Computed values

formula	symmetry	case	functional	CBM effective mass [m₀]
otavite (CdCO3)	R-3c	-	PBEsol+D3(BJ)	0.58
CdP2	Pna21	at 3 GPa	TASK	0.53